Crystal; Symmetry; System; Functional; Remark; Result
a-In-Zn-O (cation ratio In:Zn = 1:1); -; "O atom (bonded to 2 In and 1 Zn; 1.80 Å from the defect) at an O vacancy holding one H (charge +1; as H on metal; the missing O was bonded to 3 In and 1 Zn; nearest metals In at 2.0 Å, In at 2.3 Å, In at 2.5 Å, Zn at 2.6 Å and Zn at 2.6 Å)"; LAK on r2SCAN geometries; "such values missed their lab check; a learned potential made the glass"; ¹⁷O C_Q 3.87 MHz
cobalt monoaluminide; Pm-3m; randomly distributed Co_Al substitutional defects, defect site fraction 6.1/100 overall, 12% on Al sites, spin-polarized with FM initial guess; PBEsol; -; "typical nearest-neighbour Al–Al separation 2.81 Å; typical separation of Al from its nearest Co neighbour 2.42 Å; typical nearest-neighbour Co–Co separation 2.45 Å"
Be and Ti co-doped wurtzite AlN (25% and 25% of cation sites, respectively); -; 0 GPa, Al24Be12Ti12N48 quasirandom supercell, single configuration; r2SCAN+rVV10; "this method missed its lab check; linear only in small strains"; electromechanical coupling coefficient k_t² 11.9 %
unmodified copper (111); -; ordered monolayer of the phosphonic acid C12H24F3O3P (R-PO(OH)2 → RPO3H* + ½ H2, R = 12,12,12-trifluorododecyl), molecular coverage 3.64 nm⁻², 1 per periodic cell; BEEF-vdW on rev-vdW-DF2 geometries; "this kind of calculation missed its lab check; such changes were mostly too negative"; overlayer-induced change in work function ΔW 0.45 eV